Calculated properties

| Compound | System | Functional | Remark | Result |
|---|---|---|---|---|
| CdMe2 adsorbed on α-cristobalite SiO2(101) with 4.9 single silanols per nm² | coverage 0.61 per nm², intact | HSE06-D3//r2SCAN+rVV10 | the same calculation in r2SCAN+rVV10 missed its lab check | adsorption energy, negative when adsorption is favourable -0.58 eV |
| MeNH2 adsorbed on bare Ir(111) | coverage 0.98 per nm², intact | rev-vdW-DF2 | the same calculation in r2SCAN+rVV10 missed its lab check | adsorption energy, negative when adsorption is favourable -1.48 eV |
| EtCOOH adsorbed on amorphous Si3N4 with 4.3 NH2 and 4.3 NH per nm² | coverage 0.86 per nm², intact | r2SCAN+rVV10 | not checked against measurements; one small patch, and a learned potential made the glass; the surface is metastable, as it has a lower form | adsorption energy, negative when adsorption is favourable -1.06 eV |
| MnCp2 adsorbed on hydroxylated α-Al2O3(0001), with 15.3 bridging OH per nm² | coverage 0.73 per nm², intact | rev-vdW-DF2//r2SCAN+rVV10 | not checked against measurements | adsorption energy, negative when adsorption is favourable -0.63 eV |
| N2H4 adsorbate on a fluorinated m-HfO2(-111) slab, 18.3 F atoms/nm² | coverage 0.76 per nm², intact | HSE06-D3//r2SCAN+rVV10 | not checked against measurements; the surface is metastable, as it has a lower form; a bond of the surface opens | adsorption energy, negative when adsorption is favourable -1.63 eV |
| N2H4 on pristine freestanding graphene | coverage 0.77 per nm², intact | r2SCAN+rVV10 | - | adsorption energy, negative when adsorption is favourable -0.23 eV |
| hydroxylated monoclinic ZrO2(001) with 7.5 bridging OH per nm² and atomic Cl adsorbed | coverage 0.93 per nm² | ωB97M-V//r2SCAN+rVV10 | not checked against measurements | adsorption energy, negative when adsorption is favourable -0.95 eV; adsorption energy E_ads, with ½ E(Cl2) as the adsorbate reference 0.30 eV |
| HexSH adsorbed on Si(100)-(2×1), with one H on each dimer atom | coverage 0.85 per nm², intact | r2SCAN+rVV10 | not checked against measurements | adsorption energy, negative when adsorption is favourable -0.45 eV |
| C2H4 adsorption complex on clean Mo(110) | coverage 0.89 per nm², intact | RPBE | the same calculation in r2SCAN+rVV10 missed its lab check; at best metastable, as a reacted form is lower in r2SCAN+rVV10 | adsorption energy, negative when adsorption is favourable -0.97 eV |
| BuPO3H2 adsorbed on Ru(0001), with a quarter layer of O in hcp hollows (2×2) | coverage 0.57 per nm², intact | rev-vdW-DF2 | not checked against measurements | adsorption energy, negative when adsorption is favourable -1.95 eV |
| Cl(ads) on NiSi(111) with Ni/Si termination and 10.4 O(ads) per nm² already present | 1.16 nm² cell | rev-vdW-DF2 | this method missed its lab check on clean surfaces; the surface itself rearranges; the layer rearranges into a lower form than its reference; an adsorbed state may be short-lived; the layer has a lower arrangement that the search missed; the search may have missed a lower arrangement of the layer; may include a further rebuilding of the surface | surface binding energy of the adsorbate, Eb (negative if bound) -3.51 eV; shift in adsorption energy vs. the clean surface (positive if weaker) 0.33 eV |
| HCl adsorbed on amorphous Si2N2O with 1.7 NH2, 3.4 OH and 3.4 NH per nm² | coverage 0.85 per nm², intact | rev-vdW-DF2//r2SCAN+rVV10 | not checked against measurements; one small patch, and a learned potential made the glass; the surface is metastable, as it has a lower form; at best metastable, as a reacted form is lower in r2SCAN+rVV10 | adsorption energy, negative when adsorption is favourable -0.57 eV |